Computed values

## YAgTe₂ [P3m1], temperature: 300
Boltzmann equation in PET-MAD, on a structure that the potential relaxed and DFT didn't results
coherence (tunnelling) conductivity normalised to total κL at 300 K (BTE, MLIP force constants): 10.56 %
four-phonon scattering rate normalized to the total rate for heat-carrying phonons at 300 K (BTE with MLP force constants): 14.9 %
phonon mean free path at 50% cumulative lattice thermal conductivity at 300 K (BTE, machine-learning potential): 20.1 nm
MLIP lattice thermal conductivity in the a direction at 300 K from the phonon BTE: 1.23 W/m·K
lattice thermal conductivity κb at 300 K from BTE calculations with an ML potential: 1.23 W/m·K
lattice thermal conductivity κL in the c direction at 300 K from the phonon BTE with a machine learning interatomic potential: 0.65 W/m·K

## Sc₂Be₂Se [P6̄m2]
DFT-PBEsol results
net spin moment: 0.00 μB/atom

## Cu₆Pd₃Te₅ [I4/mmm]
r2SCAN+rVV10 results
atomic volume: 18.5 Å³/atom

## Ti3O5 [C2/m]
r2SCAN+U results
theoretical EP at the smallest direct gap: 0.03 eV
theoretical absorption onset relative to the band gap: 0.38 eV
birefringence Δn at 589 nm: 2.102
refractive index at a wavelength of 589 nm: 1.61
experiment: Ti3O5 (anosovite, Cmcm): refractive index 2.32 (at 589 nm, greatest principal value)

## LaMgZnNbN₄ [Cc]
an independent-particle absorption spectrum (r2SCAN, shifted to HSE06's gap) results
theoretical absorption onset relative to the band gap: 0.77 eV
birefringence Δn at 589 nm: 0.078
refractive index at a wavelength of 589 nm: 2.66

## barium arsenate [R3̄m], temperature: 900, bands: hse06, carriers: electrons, doping: 19
strained cells' levels (r2SCAN, without spin-orbit coupling) results
conduction-band deformation potential: 3.2 eV

## Zn₂SnAs₂I₂ [P4̄m2]
DFT-r2SCAN results
r2SCAN high-frequency relative permittivity: 7.19

## Dy₆MgSc₂HfS₁₄ [P2/m]
r2SCAN+rVV10 results
theoretical density: 5.22 g/cm³
energy relative to the most stable decomposition products: 80 meV atom⁻¹
electronic density of states at the Fermi level N(EF): 0.23 per eV per atom